DFT results

[DFT-r2SCAN] Hf₁₃N₁₂Te₁₂ (space group P2/m): magnetization M = 0.0 Bohr magnetons per atom
[DFT-r2SCAN] Ce7BiO16 (space group Fm-3m): magnetization M = 0.0 Bohr magnetons per atom
[r2SCAN+rVV10] CuIn₂Al₂F₁₅ (space group P2₁/c): magnetization M = 0.0 Bohr magnetons per atom
[DFT-HSE06] Ba₂IrTaO₆ (space group Fm3̄m): magnetization M = 0.0 Bohr magnetons per atom
[r2SCAN+rVV10] NaAlSi (space group P4/nmm): magnetization M = 0.0 Bohr magnetons per atom
[DFT-r2SCAN] Sc₅Hf₅C₂N₈ (space group Cmmm): magnetization M = 0.0 Bohr magnetons per atom
[DFT-r2SCAN] BeAl₂SiAs₄ (space group I4̄2m): magnetization M = 0.0 Bohr magnetons per atom
[DFT-r2SCAN] Tl₄ScIn₃S₈ (space group Cc): magnetization M = 0.0 Bohr magnetons per atom